Crystal, Space group, Functional, Hole effective mass m_h* harmonically averaged over directions [m_e], Hill shear modulus [GPa], E_VRH [GPa], Elastic stiffness c11 [GPa], Elastic stiffness c12 [GPa]
LuOH, R-3m, AM05, 0.751, 62.18, 159.6, 223.5, 100.8